According to HSE06 hybrid DFT, interstitial titanium in c-boron arsenide (in the lowest form on its migration path) (remark: not checked against measurements) has a lowest eigenvalue of the elastic dipole tensor in charge state 0 (positive for lattice expansion) of 12.2 eV, a second-largest principal component of the elastic dipole tensor for charge state 0 (positive if the defect expands the lattice) of 15.2 eV and an elastic dipole tensor, max. principal value (q = 0, > 0 for expansion) of 15.2 eV.
According to r2SCAN molecular dynamics, one impact of a neutral 15 eV Ar atom on clean Si$_{0.5}$Ge$_{0.5}$(100)-p(2×2) surface with buckled dimers (incident along the normal, on a line that passes 0.80 Å from Ge at the top and 1.81 Å from Ge 1.5 Å below the top, slab at 0 K) (remark: one trajectory, not a mean) has a final kinetic energy of the remaining atoms after 547 fs of 2.66 eV, a potential energy change at the end of the simulation (547 fs) of 5.19 eV and a total energy absorbed by the damping that represents the bulk at the final time of 547 fs of 3.77 eV.
According to r2SCAN+rVV10, the reaction Zr* + 4 F* + 4 H2O(g) → Zr vacancy + Zr(OH)4(g) + 4 HF(g) at a top Zr atom (originally bonded to 6 F; already out on the surface, 6.4 Å from its lattice site) on fluorinated monoclinic ZrO2(-111), with 18.0 F per nm² (in a rebuilt form of the surface, 1.33 nm² cell) (remark: this method missed its lab check on which materials etch; the surface has many rebuilt forms, and lower ones may exist; the surface is metastable, as it has a lower form) has a ΔE$_{overall}$ per atom removed of 4.92 eV.
At the LAK with a full core hole on r2SCAN geometries level, an O atom (neighbours Ga at 1.79 Å (which has 4 O), Ga at 1.81 Å (5 O), Zn at 2.03 Å (4 O)) in amorphous Ga-Zn oxide (Ga:Zn = 1:1) (defect-free, quenched sample 3, 1 eV broadening, energy scale calibrated to ZnO's measured peak) (remark: not checked against measurements; a learned potential made the glass) shows a cross section at the 1st of 2 maxima in the O K-edge NEXAFS spectrum of 1.02 Mb and an O K-edge XAS peak cross-section (peak 2 of 2) of 0.58 Mb.
According to r2SCAN molecular dynamics, the recoil ejection of MoH from the surface of clean Mo(110) + 4.8 H/nm² (kick along the outward normal to the group MoH as a whole with ligands that it shared with its neighbours, which has 10 Mo-Mo, 1 Mo-H and 2 H-Mo bonds to the surface and whose Mo lies 1.10 Å below the highest atom, 0.84 nm² cell at 0 K) (remark: this method missed its lab check on differences between elements' cohesive energies; it passes close to another atom) has a threshold recoil energy (at which the Mo leaves as Mo) of 7.75 eV.
According to r2SCAN+rVV10, wurtzite AlN with Mg and Hf substituting for 25% and 25% of all cations, respectively, and successively filling neighboring (0001) planes (stress-free, Al24Mg12Hf12N48 cell) has a volume per cation site of 24.12 Å3, a c/a of 1.602 and a u$_{avg}$ (wurtzite internal parameter) of 0.3812.
At the ωB97X-D3(BJ) (ωB97X-V for some structures) level, the reactant complex of the gas-phase oxidative addition Ru(PhEt) + PH3 → RuH(PhEt)(PH2) (triplet; PhEt: ethylbenzene) shows a S − S(separated reactants) at 298 K and 1 bar of -146.5 J/(mol K).
At the LC-ωPBE-D3(BJ)/SMD//B3LYP-D4 level, the H$_{3}$PO$_{4}$-promoted aqueous-phase hydrolysis of the Si-O linkage in the SiF$_{3}$-OSiF$_{3}$ cluster representing SiO$_{2}$ (3 further explicit waters, etchant at 1 mol/L, associative path) (remark: this method missed its lab check; in ωB97M-V/SMD it lies below a neighboring minimum, so is no barrier from that side) shows a TS2 free energy vs. free reactants (2 H transfers, 25 °C) of -8.3 kJ/mol.